| compound | symmetry | system | theory | result |
|---|---|---|---|---|
| lead bismuth oxyiodide | I4mm | - | hybrid DFT (HSE06) | V/N 22.6 Å3/atom |
| NaLiMoO4 | Imma | - | DFT (PBEsol) | formation energy per atom -2.11 eV per atom |
| Sr3ReN4 | Fmm2 | - | DFT (r2SCAN) | magnetic moment per atom 0.00 μB/atom |
| Zr3Sn | Pm-3m | - | DFT (r2SCAN) | electrical resistivity at 300 K 60.4 uOhm cm |
| LuBi(PO4)2 | P3221 | - | DFT (r2SCAN) | magnetic moment per atom 0.00 μB/atom |
| Ti2Co3Si | R-3m | - | DFT (r2SCAN) | V/N 12.1 Å3/atom |
| NaLiSiS3 | P21/c | temperature: 300 | Boltzmann equation in PET-MAD, on a structure that the potential relaxed and DFT didn't | off-diagonal fraction κ_OD/κ_L at room temperature (phonon Boltzmann transport, MLFF) 23 %; relative contribution of four-phonon processes to the scattering of heat-carrying modes at room temperature, from the Boltzmann transport equation with a machine-learned potential 16 %; Λ at κ_cum/κ_L = 0.5 (MLP-based phonon BTE, 300 K) 9.2 nm |
| KSbP2Se6 | P21 | - | r2SCAN, of the electrons alone, at long wavelengths | n_max − n_min 0.107; n 2.598 |
| Zr5NiSb3 | P63/mcm | - | a learned potential, quasi-harmonic to first order, on a structure that the potential relaxed and DFT didn't | direction-averaged linear CTE at room temperature (MLIP) 9.0 ppm/°C; mean linear thermal expansion coefficient from 300 to 1000 K predicted by a machine-learning potential 9.3 ppm/°C; MLIP-predicted mode-averaged Gruneisen parameter at room temperature 1.79; thermal pressure coefficient αK_T at room temperature (MLIP) 3.50 MPa/K; a-axis CTE at room temperature (MLIP) 6.9 ppm/°C; linear thermal expansion coefficient along the b axis at room temperature from a machine-learned potential 6.9 ppm/°C |
| PaScOs2 | Fm-3m | - | DFT (r2SCAN) | D_calc 14.56 g/cm³; signed distance to the hull of all other phases (positive above) 128 meV per atom; atomisation energy per atom 7.03 eV per atom; electronic density of states at the Fermi level N(E_F) 0.77 per eV per atom |
| Cs2RbAlCl6 | Fm-3m | - | time-dependent LDA | main peak position of the TDDFT energy-loss function 22.0 eV |
| BaMg2 | P63/mmc | - | r2SCAN, for the best-conducting or the mean polarisation | E_pl of the lowest plasmon mode (best-conducting or average polarization) 8.78 eV |
| Dy2Cu2As | P63/mmc | - | PBEsol, quasi-harmonic to first order | mean linear thermal expansivity at room temperature calculated with the PBEsol functional 10.0 ppm/°C; PBEsol mean coefficient of linear thermal expansion (CLTE) between 300 and 1000 K 10.4 ppm/°C; average Grüneisen parameter at room temperature (PBEsol) 1.32; isochoric thermal pressure coefficient at room temperature calculated with the PBEsol functional 2.65 MPa/K |
| CsLiHfSe3 | Cmcm | - | r2SCAN+rVV10 | static ε_r 32.5 |
| CaCu5-type YNi5 | - | - | DFT (r2SCAN) | magnetic moment per atom 0.32 μB/atom |
| LiIr3 | Imm2 | - | DFT (r2SCAN) | formation energy per atom -0.20 eV per atom |
| ZrGe2 | Cmcm | - | DFT (r2SCAN) | formation energy per atom -0.63 eV per atom |
| RbSnAs | P63mc | - | r2SCAN+rVV10 with independent particles and r2SCAN+rVV10's gap | ion-clamped dielectric constant within the independent-particle approximation (IPA) 9.69; polarization-dependent absorption edge shift 0.60 eV |
| Sr2MgPt2 | Immm | - | DFT (PBEsol) | electrical resistivity at 300 K 11.8 uOhm cm |
| ScPd2Sb | Fm-3m | - | DFT (r2SCAN) | V/N 17.7 Å3/atom |
| AlSbO3 | R-3 | - | r2SCAN+rVV10 | formation energy per atom -2.41 eV per atom |
| Tl2SnCl6 | Fm-3m | - | a fit to the RPA's screening (on r2SCAN's bands) | screening parameter μ 1.26 Å⁻¹ |
| MgBeCl4 | Cmcm | - | hybrid DFT (HSE06) | V/N 21.3 Å3/atom |
| LuAu2Al | Fm-3m | - | DFT (r2SCAN) | D_calc 13.19 g/cm³; signed distance to the hull of all other phases (positive above) 62 meV per atom; electronic density of states at the Fermi level N(E_F) 0.40 per eV per atom |